r2SCAN run on Sc2Ti3Zn2 in R3m finished: Re(ε) at 633 nm = 1.3, imaginary part of the dielectric constant at a wavelength of 633 nm = 21
r2SCAN run on hexagonal SnTi4C2Te in P-6m2, hexagonal finished: Re(ε) at 633 nm = 2.8, imaginary part of the dielectric constant at a wavelength of 633 nm = 15
r2SCAN run on hexagonal TlPdNd in P-62m, hexagonal finished: Re(ε) at 633 nm = 0.89, imaginary part of the dielectric constant at a wavelength of 633 nm = 22
r2SCAN run on orthorhombic CrMoB in Pnma, orthorhombic finished: Re(ε) at 633 nm = 3.2, imaginary part of the dielectric constant at a wavelength of 633 nm = 24
r2SCAN run on cubic Hf3Si in Pm-3m, cubic finished: Re(ε) at 633 nm = -2.8, imaginary part of the dielectric constant at a wavelength of 633 nm = 27
r2SCAN run on tetragonal SnNi2Dy2 in P4/mbm, tetragonal finished: Re(ε) at 633 nm = -2.8, imaginary part of the dielectric constant at a wavelength of 633 nm = 19
r2SCAN run on tetragonal Zr2N in I41/amd, tetragonal finished: Re(ε) at 633 nm = -1.7, imaginary part of the dielectric constant at a wavelength of 633 nm = 18
r2SCAN run on orthorhombic Pt2Mg5 in Ibam, orthorhombic finished: Re(ε) at 633 nm = -15, imaginary part of the dielectric constant at a wavelength of 633 nm = 12
r2SCAN run on TiCo4Zn in F-43m finished: Re(ε) at 633 nm = -5.0, imaginary part of the dielectric constant at a wavelength of 633 nm = 25
r2SCAN run on orthorhombic Pt6TiSc5 in Immm, orthorhombic finished: Re(ε) at 633 nm = -7.2, imaginary part of the dielectric constant at a wavelength of 633 nm = 9.9
r2SCAN run on tetragonal Zn2PdHf3 in P4mm, tetragonal finished: Re(ε) at 633 nm = 5.1, imaginary part of the dielectric constant at a wavelength of 633 nm = 24
r2SCAN run on Ca2Pt7ZnP3 in I-4m2 finished: Re(ε) at 633 nm = -3.9, imaginary part of the dielectric constant at a wavelength of 633 nm = 20
r2SCAN run on AgPdF5 in Immm finished: Re(ε) at 633 nm = 2.7, imaginary part of the dielectric constant at a wavelength of 633 nm = 5.9
r2SCAN run on tetragonal AlCuCaGe2 in I-4m2, tetragonal finished: Re(ε) at 633 nm = 7.1, imaginary part of the dielectric constant at a wavelength of 633 nm = 22
r2SCAN run on hexagonal ZnScY in P63/mmc, hexagonal finished: Re(ε) at 633 nm = -2.1, imaginary part of the dielectric constant at a wavelength of 633 nm = 9.3
r2SCAN run on hexagonal In6La2Sr in P6/mmm, hexagonal finished: Re(ε) at 633 nm = -5.7, imaginary part of the dielectric constant at a wavelength of 633 nm = 18
r2SCAN run on orthorhombic IrScLa in Pnma, orthorhombic finished: Re(ε) at 633 nm = 1.5, imaginary part of the dielectric constant at a wavelength of 633 nm = 15
r²SCAN+rVV10 run on cubic ordered InSb0.125As0.875 in F-43m, cubic finished: Re(ε) at 633 nm = 18, imaginary part of the dielectric constant at a wavelength of 633 nm = 7.7
r2SCAN run on tetragonal AuPd4La2P3 in P-4m2, tetragonal finished: Re(ε) at 633 nm = 2.7, imaginary part of the dielectric constant at a wavelength of 633 nm = 12
r2SCAN run on rhombohedral Sc8CN3S4 in R-3m, rhombohedral finished: Re(ε) at 633 nm = 3.8, imaginary part of the dielectric constant at a wavelength of 633 nm = 3.3
r2SCAN run on tetragonal AlZn3Zr12 in P4/mmm, tetragonal finished: Re(ε) at 633 nm = -4.6, imaginary part of the dielectric constant at a wavelength of 633 nm = 23
r2SCAN run on orthorhombic In2Pd3P in Cmcm, orthorhombic finished: Re(ε) at 633 nm = -4.4, imaginary part of the dielectric constant at a wavelength of 633 nm = 19
r²SCAN+rVV10 run on monoclinic Bi2ScBa in C2/m, monoclinic finished: Re(ε) at 633 nm = 8.4, imaginary part of the dielectric constant at a wavelength of 633 nm = 11
r2SCAN run on tetragonal Ga4NbMg2 in I4/mmm, tetragonal finished: Re(ε) at 633 nm = 3.9, imaginary part of the dielectric constant at a wavelength of 633 nm = 15